Calculated properties

InGaNAs (space group Pm, #6), [010] axis strained uniaxially by +1%
functional: DFT (PBEsol)
unit-cell edge length a: 6.071 Å
lattice constant b: 3.697 Å
unit-cell edge length c: 6.644 Å
density: 6.091 g cm⁻³
nearest-neighbor distance averaged over all atoms: 2.145 Å
minimum distance from Ga to its nearest neighbors: 1.980 Å

Sc2RuFeO6 (space group R3, #146)
functional: DFT (PBE)
volume per atom: 11.2 Å^3/atom

HfMn6Sn6 (space group P6/mmm, #191)
functional: LAK
calculated electronic band gap: 0.00 eV

Cs2NaLuCl6 double perovskite (space group Fm-3m, #225)
functional: DFT (PBE)
remark: without LO-TO splitting
highest-frequency Γ mode without LO–TO splitting: 275 cm^-1

Hf2ZrVO8 (space group Cmmm, #65), -3.6% isotropic strain within the (001) plane
functional: DFT (PBEsol)
volume per atom: 11.3 Å^3/atom

alpha-SnO, -2.25% biaxial strain in (001), no Poisson relaxation
functional: rev-vdW-DF2
average DOS within approximately ±0.2 eV of the Fermi level: 0.064 states/eV per atom

Zr2PbSiO8 (space group I-4m2, #119)
functional: DFT (r2SCAN)
calculated electronic band gap: 2.66 eV

Al4Sb3As (space group P-43m)
functional: mBJ
m_h* (harmonic average over directions): 0.242 m_e

Mo2HfCN2 (space group P3m1)
functional: DFT (PBEsol)
E_f: -0.68 eV/atom

MgTiCo6C2 (space group P4/mmm, #123), [100] axis strained uniaxially by -1%
functional: vdW-DF2
remark: doubtful: the average over energy may be far from the value at the Fermi level itself, and can even change the other way
average DOS within approximately ±0.2 eV of the Fermi level: 0.432 states/eV per atom

monoclinic InSe (space group C2/m)
functional: PBE+D3(BJ)
remark: without LO-TO splitting
highest-frequency Γ mode without LO–TO splitting: 213 cm^-1
measured: InSe (γ (3R), R3m): highest zone-centre phonon = 225 cm⁻¹ (single crystal, A1 nonpolar mode, Raman scattering)

PbHgSSe (space group Pmm2, #25), at 1.5 gigapascals
functional: SCAN
average DOS within approximately ±0.2 eV of the Fermi level: 0.205 states/eV per atom
average Fermi velocity: 7.881 10⁵ m/s